{"compound": "intermetallic Mn9Ag2Al5", "space_group": "P4mm", "method": "r²SCAN", "compression modulus [GPa]": 85}
{"compound": "scandium carbodiimide (Sc2(CN2)3)", "space_group": "P6_3/mcm", "method": "r²SCAN", "compression modulus [GPa]": 42}
{"compound": "bismuth orthoborate (BiBO3)", "space_group": "P2_1/c", "method": "r²SCAN", "compression modulus [GPa]": 62}
{"compound": "yttrium dioxycarbonate (Y2O2(CO3))", "space_group": "C2/c", "method": "r²SCAN", "compression modulus [GPa]": 141}
{"compound": "KSc2AsS2", "space_group": "P6_3/mmc", "method": "r2SCAN+rVV10", "compression modulus [GPa]": 64}
{"compound": "Ba31O30(OH)Cl", "space_group": "I4mm", "method": "r²SCAN", "compression modulus [GPa]": 68}
{"compound": "NaSr3O3F", "space_group": "I-43m", "method": "GGA-PBEsol", "compression modulus [GPa]": 67}
{"compound": "Ga2Ge2S5", "space_group": "Pna2_1", "method": "r²SCAN", "compression modulus [GPa]": 31}
{"compound": "Mn16Ni47B (manganese nickel boride)", "space_group": "I4/mmm", "method": "r²SCAN", "compression modulus [GPa]": 191}
{"compound": "Ca7FeHf6N14", "space_group": "P-1", "method": "r²SCAN", "compression modulus [GPa]": 175}
{"compound": "Co9GeSi2", "space_group": "Pmmn", "method": "r²SCAN", "compression modulus [GPa]": 214}
{"compound": "Cu9O8(O2)", "space_group": "P2_1/c", "method": "r2SCAN+U+rVV10", "compression modulus [GPa]": 140}
{"compound": "LiY7Ni7TiF40", "space_group": "P1", "method": "r2SCAN+U", "compression modulus [GPa]": 90}
{"compound": "Ac3BiSe3 (actinium bismuth selenide)", "space_group": "R3c", "method": "r²SCAN", "compression modulus [GPa]": 54}
{"compound": "cerium monocarbide (CeC)", "space_group": "Fm-3m", "method": "r²SCAN", "compression modulus [GPa]": 122}
{"compound": "intermetallic LaNi2", "space_group": "P6_3/mmc", "method": "r²SCAN", "compression modulus [GPa]": 103}
{"compound": "Ba2Sr3V3O13 (barium strontium vanadium oxide)", "space_group": "P-3", "method": "r2SCAN+U", "compression modulus [GPa]": 69}
{"compound": "dicopper selenide (Cu2Se)", "space_group": "P4_32_12", "method": "r²SCAN", "compression modulus [GPa]": 85}
{"compound": "Zr3Pb2C2 (zirconium lead carbide)", "space_group": "R-3m", "method": "GGA-PBEsol", "compression modulus [GPa]": 115}
{"compound": "intermetallic Ta2WRe4Al", "space_group": "I4/mmm", "method": "r²SCAN", "compression modulus [GPa]": 296}
{"compound": "intermetallic RhPt4", "space_group": "I4/m", "method": "r²SCAN", "compression modulus [GPa]": 260}
{"compound": "Y8Bi7Te9 (yttrium bismuth telluride)", "space_group": "P-4m2", "method": "r²SCAN", "compression modulus [GPa]": 61}
{"compound": "Co2Cr3O12 (cobalt chromium oxide)", "space_group": "P2_1/c", "method": "r²SCAN", "compression modulus [GPa]": 51}
{"compound": "Mg2GeSe3", "space_group": "P-3m1", "method": "r²SCAN", "compression modulus [GPa]": 65}